Computed values

MoOCl4* dissociation to MoOCl3* + Cl* on O/Mo(110) with 6.2 O atoms/nm², 1.12 nm² cell by r2SCAN+rVV10//rev-vdW-DF2 (remark: the same calculation in rev-vdW-DF2 missed its lab check on clean surfaces' barriers; an adsorbed state may be short-lived; it may split as it lands; no saddle, as the path falls straight to the products) => energy barrier of the proposed pathway from the adsorbed reactant 0.19 eV
H-terminated Si(001)-(2×1) with a subsurface C neighbour (one atom, just below the reaction site), reaction H(g) + H* → H2(g) (abstraction by a radical) at a surface Si atom, 2.36 nm² cell by RPBE//r2SCAN+rVV10 (remark: r2SCAN+rVV10 missed its lab check on barriers; no saddle was found) => maximum uphill energy along the full pathway through desorption, from any state to any later one 0.09 eV
SiCl3CH3_ads → SiCl2CH3_ads + Cl_ads on silicon-terminated tetragonal WSi2(112) by harmonic transition-state theory on RPBE//rev-vdW-DF2 (remark: the reactant is unbound in this method, so this means little) => 200 °C forward rate constant, log10(k/s⁻¹) 2.5, 300 °C forward rate constant, log10(k/s⁻¹) 4.3, 400 °C forward rate constant, log10(k/s⁻¹) 5.5
H interstitial in amorphous In-Zn-O (In:Zn = 1:3), charge +1, as a hydroxyl whose O is bonded to Zn at 1.96 Å, Zn at 2.10 Å, Zn at 2.13 Å, with the next O 1.93 Å from H by r2SCAN meta-GGA (remark: a learned potential made the glass; this method's wavenumbers just missed their lab check) => harmonic wavenumber of the O–H stretching mode 3389 cm^-1, d(O–H) 0.981 angstrom, net Bader charge of H 0.59 e
CH2C adsorbed on Ni-terminated δ-Ni2Si(100) (axes b < a < c) by optB88-vdW//rev-vdW-DF2 (remark: the same calculation in rev-vdW-DF2 missed its lab check) => formation energy ΔEf with respect to gaseous CH4 and H2 2.43 eV
Σ5 (670)/(9-20)[001] asymmetric tilt grain boundary in fcc Ir by r2SCAN meta-GGA (remark: this method missed its lab check) => grain boundary formation energy 1.824 J m-2, area-normalised excess volume 0.43 angstrom
amorphous InGaZnO4 cooled from the melt at 270 K/ps, O atom (bonded to 1 In and 2 Ga; 3.10 Å from the defect) at an O vacancy (charge 0; the missing O was bonded to 3 In and 1 Ga; nearest metals In at 1.5 Å, In at 2.1 Å, In at 2.4 Å, Ga at 2.8 Å and In at 3.7 Å) by LAK on r2SCAN geometries (remark: such values missed their lab check; a learned potential made the glass) => ¹⁷O quadrupolar coupling constant C_Q 4.87 MHz
Sc_i in amorphous Al2O3, charge 0, mean over cells' lowest sites by r2SCAN meta-GGA (remark: not checked against measurements; a learned potential made the glass; charge or spin leaves the guest in some cells; the glass settled further in some cells) => solution energy with bulk scandium as the reference state 0.85 eV, solution energy relative to a free scandium atom -3.16 eV
amorphous Al2O3 with 7.2 F per nm², reaction Al* + 3 F* + 3 H2(g) → Al vacancy + AlH3(g) + 3 HF(g) at a top Al atom (originally bonded to 2 O and 2 F), 1.11 nm² cell by ωB97M-V//r2SCAN+rVV10 (remark: r2SCAN+rVV10 missed its lab check on which materials etch; one patch of a glass that a learned potential made; the surface is metastable, as it has a lower form) => overall reaction energy, normalised to the number of atoms removed 8.21 eV
the gas-phase dissociation BF2(OH2)⁺ → BF(OH2)⁺ + F by ωB97M-V//ωB97X-D3(BJ) (remark: not checked against measurements) => dissociation energy (T = 0 K) 7.36 eV
HfO2(001) (monoclinic, hydroxylated, 7.6 bridging OH/nm²), band of the O-H stretch of hydrogen-bonded OH bonded to two Hf (the lower in wavenumber of 2 such; one mode per cell) at the reacting site after the step O-H* + SiMe3(NMe2) → O-SiMe3* + HNMe2, 1.1 nm² cell by r2SCAN+rVV10 (remark: the product may have lower forms) => mean bond distance of the stretching bonds 0.989 angstrom, bond-parallel Cartesian force constant k∥ between the two bonded atoms 36.9 eV/Å², HB length (H...O) 1.80 angstrom
gaseous Nb(O)H2, name: dihydridooxoniobium by ωB97M-V//ωB97X-D3(BJ) (remark: a ground state's spin is unsure) => cation relaxation energy (E_rearranged − E_neutral geometry) -0.64 eV
gaseous Sn(SiCl3)Cl3, name: trichloro(trichlorosilyl)tin by ωB97X-D3(BJ) => zero-point energy correction 0.278 eV, harmonic wavenumber of the highest-frequency mode 632 cm^-1
charge-compensated Al-doped tetragonal ZrO2 (P42/nmc) with Al on 6.25% of cation sites and vacancies on 1.56% of O sites, clamped to the polar phase's (111) plane at -2% biaxial strain, in its own lowest orientation, one quasi-random Zr30Al2O63 cell by r2SCAN+rVV10 (remark: not checked against measurements) => short lattice constant of the pseudocubic cell 5.053 angstrom, middle pseudocubic lattice parameter 5.061 angstrom, largest of the three pseudocubic cell lengths 5.211 angstrom
cubic Si (Fd-3m), coherent twin boundary on (111), under 2% compressive biaxial strain in the plane, repeated every 35 Å by HSE06 on r2SCAN geometries (remark: not checked against measurements) => calculated band gap of the perfect crystal 0.950 eV
Ge, Ag_Ge by r2SCAN meta-GGA (remark: the spin is unsure) => number of unpaired electrons in the +1 charge state 0.0, number of unpaired electrons in the 0 charge state 1, number of unpaired electrons in the -1 charge state 0.0, number of unpaired electrons in the -2 charge state 1, Ag local moment for q = 0 (PAW sphere) 0.10 Bohr magnetons, Ag local moment for q = -2 (PAW sphere) 0.11 Bohr magnetons